Computed values

compound & system & method & remark & ν_harm(¹⁵N) − ν_harm(¹⁴N) for isotopic substitution of the defect N [cm^-1] & isotopic shift Δν in the harmonic approximation (³⁰Si relative to ²⁸Si at the Si atom of the defect) [cm^-1] & Δω_harm (¹⁶O → ¹⁸O at an O site 1.66 Å from the defect Si) [cm^-1] \\
\hline
cubic Y2O3 & (N_O + Si_Y) complex, charge +3, C1 symmetry, local vibrational mode: the 3rd highest of 5 & DFT (r2SCAN) & its lab check passed, but had no case like this & -0.5 & -11.7 & -11.9 \\